DFT results

Crystal; Symmetry; Case; Functional; Remark; E_f [eV]
Ge2Bi2Te5; P1; neutral Bi vacancy (site 3 of 4), 36-atom cell, from the pure elements; HSE; doubtful: it includes the strain energy of another functional's geometry; 1.40
In2PdRh; P4/mmm; neutral carbon at an interstitial site (C_i), 32-atom cell, chemical potentials of the pure elements; PET-OMat-S (machine-learned potential); -; 3.22
Mg4Pd2Sn5; P2/m; neutral vacancy on the tin sublattice (V_Sn) (site 2 of 3), 33-atom cell, chemical potentials of the pure elements; PET-OMat-S (machine-learned potential); -; 0.83
C2O6RbTl; R-3; neutral vacancy on the thallium sublattice (V_Tl), 40-atom cell, chemical potentials of the pure elements; r²SCAN; -; 6.15